DFT results

Q: What does rev-vdW-DF2 give for Ir4 cluster on freestanding monolayer MoS₂ with one in 16 top S atoms missing (lowest form found, unreacted with the surface) (remark: the same calculation in r2SCAN+rVV10 missed its lab check)?
A: The formation energy per atom with respect to bulk metal is 1.99 eV and the per-atom atomisation energy of the adsorbed cluster into gas-phase atoms, leaving the clean slab is 5.72 eV.